olivine-type MgCoSiO4 by r2SCAN+U shifted to the HSE06 gap => onset of direct absorption at 1 per μm 4.95 eV, calculated onset above band gap 0.40 eV, onset of direct absorption at 10 per μm 6.26 eV, direct absorption at 589 nm 0.00 per μm, efficiency of an ideal solar cell 0.5 μm thick by direct absorption 0.0 %
Rb2Cd5As4 in Cmcm by r2SCAN+rVV10 => elastic constant (C11) 83.2 GPa, elastic constant (C12) 25.7 GPa, elastic constant (C13) 28.6 GPa, elastic constant (C22) 74.0 GPa, elastic constant (C23) 19.2 GPa, elastic constant (C33) 88.0 GPa